Ba₆Au₂Al (#69), (100) face, 8.5 Å film; r²SCAN; work function Φ: 2.4 eV
Zr₃Sn (#63), (001) face, 10.3 Å film; GGA-PBEsol; work function Φ: 4.2 eV
LaScAl2 (P4/mmm), (110) surface, 10.0 Å film; GGA-PBEsol; work function Φ: 3.0 eV
Li3In2 (R-3m), (10-11) surface, 11.7 Å film; GGA-PBEsol; work function Φ: 3.4 eV
Cu₂ZrTe₃ (#12), (001) face, 21.4 Å film; r²SCAN; work function Φ: 4.3 eV
Sc6SiS5 (C2/m), (010) surface, 5.5 Å film; GGA-PBEsol; work function Φ: 3.0 eV
IrRh₂ (#141), (001) face, 11.4 Å film; r2SCAN+SOC; work function Φ: 5.4 eV
Sr5Mg, (10-10) film, about 12 Å thick ({11-20} on the underlying hexagonal axes), with Ba for the outermost Sr; HSE; work function Φ: 2.4 eV